First-principles data

Formula  Symmetry  Case  Functional  Remark  Result
antipolar orthorhombic (Pbca) HfO2 with Nd on 12.5% of the cation sites and compensating vacancies on 3.12% of the O sites  -  stress-free, one quasi-random Hf28Nd4O62 cell  HSE06 on r2SCAN+rVV10 geometries  not checked against measurements; 4f levels left out  theoretical energy band gap (counting any defect levels) 5.64 eV
diamond-cubic Ge  -  K interstitial defect, at the chemical-potential limit giving the lowest formation energy, Δμ(K) = -0.58 eV (elemental reference)  r2SCAN with HSE06 band edges  an unsure finite-size correction; a lower state may be missing; not checked against measurements  formation energy E_f of the defect with charge +1 for a Fermi level at the top of the valence band 3.25 eV; ΔHf (EF = E_VBM + Eg/2) 3.63 eV
amorphous HfO2 with 6.7 OH per nm², carrying the product of MoF6 → MoF5* + F* (with one of the surface's O pulled off it and onto the Mo in the product's settled form)  -  reaction MoOF5* + H2 → MoHOF4* + HF, 1.19 nm² cell, gas at 10 Pa  transition-state theory on r2SCAN+rVV10  not checked against measurements; a higher saddle may lie on the way; an unconfirmed saddle; one patch of a glass that a learned potential made; the precursor's own reaction is doubtful; with estimated vibrations  lg(r_net / s⁻¹) per site, competing pathways excluded, T = 150 °C -13.6; lg(r_net / s⁻¹) per site, competing pathways excluded, T = 250 °C -10.2; lg(r_net / s⁻¹) per site, competing pathways excluded, T = 350 °C -7.8; lg(r_net / s⁻¹) per site, competing pathways excluded, T = 450 °C -6.2
amorphous Si3N4 substrate covered with NH2 at 4.3 per nm² and NH at 4.3 per nm²  -  etch step (*N)SiF3 + HCl(g) → *NH + SiClF3(g) (HCl breaking the last Si-N back bond; once the site has reacted with 2 HF), Si site with initial Si-F bond lengths of 1.58, 1.58 and 1.58 Å and Si-N of 1.67 Å, cleavage of the 1.67 Å bond, 1.16 nm² surface cell  r2SCAN+rVV10  one patch of a glass that a learned potential made; one site of one small amorphous model; the surface is metastable, as it has a lower form  pre-reaction highest occupied energy level of the slab with respect to vacuum -5.13 eV; E_LUMO (slab, before reaction, vs. vacuum) -1.17 eV
single Mo vacancy at the bcc-Mo(321) surface  -  unreconstructed surface  PBEsol  not checked against measurements  formation energy relative to the bulk 0.56 eV
F on S's site beside a vacancy of S across the layer in free-standing monolayer 2H-MoS2  -  -  r2SCAN+rVV10 + SOC  such values missed their lab check  donor level (0/+1) above Ev 0.57 eV; donor level (0/+1) below Ec 1.16 eV; CTL (+1/0) w.r.t. vacuum -5.55 eV; acceptor level (−1/0) above Ev 1.64 eV; acceptor level (−1/0) below Ec 0.09 eV; CTL (0/-1) w.r.t. vacuum -4.48 eV
3-hexyne adsorbed on W(110), with half a layer of O in threefold hollows (2×1)  -  molecular adsorption, coverage 0.88 nm⁻²  rev-vdW-DF2  a bond of the surface opens  shortest bond from adsorbate C to surface W 2.17 Å
reaction SiF3(OH)⁺(g) → SiF2(OH)⁺(g) + F(g)  -  -  ωB97M-V//ωB97X-D3(BJ)  not checked against measurements  ΔE of dissociation at 0 K 2.41 eV
2H-WSe2  P63/mmc, No. 194  Re-on-W substitution  HSE06  a charge may not be stable  lowest thermodynamically stable charge state -1 e
gaseous Pd(allyl)F  -  name: (allyl)fluoropalladium  B2GP-PLYP-D3(BJ)//ωB97X-D3(BJ)  not checked against measurements  vertical ionization energy 9.37 eV; IE_ad 9.03 eV; vertical electron affinity 0.67 eV; electron affinity (adiabatic) 1.09 eV; anion vertical electron detachment energy (VEDE) 1.39 eV
α-CaF2  -  Cl–vacancy defect pair (Cl(F)–V(F)), at the energy minimum of the migration path  r2SCAN  not checked against measurements  lowest of the three principal elastic dipole components, charge +1, Fermi level pinned to the VBM (positive = lattice dilation) 5.9 eV; intermediate principal value of the elastic dipole tensor (positive = expansive) for charge state +1, Fermi level at the VBM 6.3 eV; maximum eigenvalue of the elastic dipole tensor Pij for q = +1 and EF = E_VBM (positive = expansive) 14.1 eV
the aqueous cleavage of the Si-N bond of Si(NHSiH3)2F-NHSiH3 (a cluster model of silicon nitride) by H2PO4⁻  -  3 further explicit waters, etchant at 1 mol/L, associative path  LC-ωPBE-D3(BJ)/SMD//B3LYP-D4  this method missed its lab check  relative Gibbs energy of the post-reaction complex (25 °C, separated reactants as zero) -10.1 kJ mol⁻¹
Σ3 asymmetric tilt grain boundary in face-centred cubic rhodium that joins an (44-5) plane to an (-2-27) plane about the [1-10] tilt axis  -  -  r2SCAN + Landauer transport  this method missed its lab check  RA 0.414 fΩ m²; electron reflection coefficient R (mean), (44-5) side incidence 47.0 %; electron reflection coefficient R (mean), (-2-27) side incidence 50.4 %; Landauer conductance per unit area 1.176 ×10¹⁵ S/m²
otherwise H-covered 4H-SiC(0001) with bilayer steps  -  reaction SiH2(g) → SiH2* (addition to dangling bonds; the Si atom bridges the two sites) at two neighbouring atoms of a step's edge (bare C and bare C), 2.62 nm² cell  r2SCAN+rVV10  -  ΔZPE‡ (transition state minus adsorbed state) -0.02 eV
Hf2Ga3  Fdd2, No. 43  r2SCAN-relaxed structure, c < a < b  LAK  -  G/A (ballistic) across (111) 0.455 ×10¹⁵ S/m²
the second transition state in the aqueous cleavage of the Al-O bond of Al(OH)2(H2O)-OSi(OH)3 (a cluster model of a silicate of Al) by F⁻  -  3 further explicit waters, etchant at 1 mol/L, a path on which the metal first binds the new group; at this point: 2 H transfers  B3LYP-D4/C-PCM  -  aluminum–oxygen separation along the bond to the leaving group 1.957 Å; imaginary frequency magnitude 220 1/cm
perovskite SrTiO3 with 2 Er for Ti and 1 O vacancy in 4 formula units  -  lowest arrangement found, stress-free, space group Pm, pseudocubic axes a ≤ b ≤ c  PBEsol  the same calculation in r2SCAN+rVV10 missed its lab check; omits the quantum motion that keeps real SrTiO3 non-polar  a-axis soft-mode frequency 142 1/cm; polar soft-mode frequency ωSM along b 193 1/cm; polar soft-mode frequency ωSM along c 131 1/cm; proportion of the ionic dielectric response along a arising from the soft phonon 0.11; fractional soft-mode contribution to ε_ion along b 0.13; relative contribution of the soft mode to the lattice dielectric constant along c 0.15
Hf0.5Zr0.5O2 (polar orthorhombic Pca2₁) doped with Ca on 3.12% of the cation sublattice and charge-balanced by vacancies on 1.56% of O sites  -  (001)-oriented film at -2% epitaxial strain, biaxial, one Zr16Hf15CaO63 special quasirandom structure, uniform switching through the t-phase  r2SCAN+rVV10  -  volume per cation site (TS) 32.74 Å³; theoretical energy band gap (at the transition state) 4.36 eV
twofold-coordinated N with a dangling bond (bonded to two Si) near Si3N4/Al0.25Ga0.75N interfaces on polar Al0.25Ga0.75N faces  -  3.3 Å into the amorphous Si3N4 from interface 2, the N face, (000-1), of Al0.25Ga0.75N against Si3N4, total charge 0, reaction: N• + H2 → N-H + H  HSE06  one path at one site in one model; the released atom ends up bonded, not free; an end point may not be fully relaxed; not checked against measurements  reaction energy from isolated reactants to isolated products 0.12 eV
reaction NbH3Cp2(g) + 4 SiH3N(CH3)2(g) → NbSi2(s) + 2 cyclo[CH(SiH3)CHCHCHCH](g) + 4 CH3NCH2(g) + 13/2 H2(g)  -  -  ωB97M-V with measured sublimation enthalpies and rev-vdW-DF2's formation energy of the solid  this method missed its lab check  ΔH_298K for the reaction 4.46 eV
an interstitial O2 molecule in amorphous InGaZnO4 of low density (5.53 g/cm³)  -  at a site beside a void where it rests at charge 0 as a triplet O2 molecule, with O bonded to no metal, and O bonded to no metal, Fermi level at the conduction band minimum, against O2 gas  HSE06 (relaxed in HSE06)  a learned potential made the glass; not checked against measurements, and a related check on crystals missed; without dispersion; one site in one model; the glass itself moved as HSE06 relaxed it  ΔEf (charge 0) 0.24 eV; ΔEf (charge -1) 0.02 eV; ΔEf (charge -2) 0.18 eV
MoCl2* + H* → MoCl* + HCl* on the Si-terminated (10-11) surface of hexagonal MoSi2  -  -  optB88-vdW//rev-vdW-DF2  this method puts whole depositions too far uphill; a bond is so stretched that an adsorbate may be little more than its pieces  ΔE of reaction with adsorbates at infinite separation 1.16 eV
F-covered Si(100)-p(2×1) with all dimers doubly occupied (one F per dimer Si)  -  C atom (in C2H6Al; bonded to 3 H and Al; one of 2 alike) of reacted AlMe3 (split into C2H6AlF (with F from the slab, on F) and CH3 (on Si)), θ = 0.85 nm⁻²  HSE06 ΔSCF on r2SCAN+rVV10 geometries  not checked against measurements; other products may be lower  C 1s core-electron binding energy shift (ΔCEBE) relative to C attached to 3 H and Al in an isolated Al(CH3)3 molecule -0.47 eV
Ca3Pb  Pm-3m, No. 221  geometry optimized at the r²SCAN level  PBEsol  it has a gap, or nearly one, in some functional, so may be no metal; the lattice has imaginary phonons at 295 K in one or more functionals  ρ₀λ product (constant mean free path approximation) 101 ×10⁻¹⁶ Ω m²